Calculated properties

Q: What does DFT-r2SCAN give for Ti2O (space group Cmcm)?
A: The maximum local moment m_max is 0.81 μ_B, the magnetisation μ_0M is 0.00 T, the abs((N_↑ − N_↓)/(N_↑ + N_↓)) at E_F is 0.00 % and the energy of the lowest non-ferromagnetic order relative to the ferromagnetic state is -41 meV per magnetic atom.

Q: What does DFT-r2SCAN give for TiW4N6 (space group C2221)?
A: The maximum local moment m_max is 0.71 μ_B, the magnetisation μ_0M is 0.00 T and the energy of the lowest non-ferromagnetic order relative to the ferromagnetic state is -72 meV per magnetic atom.

Q: What does DFT-r2SCAN give for AgMnS2 (space group I-42d)?
A: The maximum local moment m_max is 3.77 μ_B, the magnetisation μ_0M is 0.54 T, the abs((N_↑ − N_↓)/(N_↑ + N_↓)) at E_F is 100 % and the energy of the lowest non-ferromagnetic order relative to the ferromagnetic state is 82 meV per magnetic atom.

Q: What does r²SCAN0 give for Sr7EuMg8O16 (space group Pm) (remark: the magnetic order is undecided)?
A: The maximum local moment m_max is 6.79 μ_B, the magnetisation μ_0M is 0.20 T and the energy of the lowest non-ferromagnetic order relative to the ferromagnetic state is 0.0 meV per magnetic atom.